Simulation summary

Crystal & Space group & System & Theory & Result \\
\hline
Mn2NiPdAl4 & Pmmm & 2 + 2 superlattice & DFT-PBEsol & average distance between Ni and its 12 nearest neighbours 2.606 Å \\
Rh6CoNi & Pmma & 2 + 2 superlattice & DFT-PBEsol & average distance between Ni and its 12 nearest neighbours 2.635 Å \\
Co3Ni3Pt2 & Pmmm & 1 + 1 superlattice & DFT-PBEsol & average distance between Ni and its 12 nearest neighbours 2.549 Å \\
monoclinic Al4 Co2 Ni3 Pt3 & Pc, No. 7 & (2+2) SL & DFT-PBEsol & average distance between Ni and its 12 nearest neighbours 2.608 Å; average distance between Pt and its 12 nearest neighbours 2.648 Å \\
monoclinic Co1 Ir3 Ni1 Pt1 & Pc, No. 7 & (2+2) SL & DFT-PBEsol & average distance between Ni and its 12 nearest neighbours 2.596 Å; average distance between Co and its 12 nearest neighbours 2.591 Å \\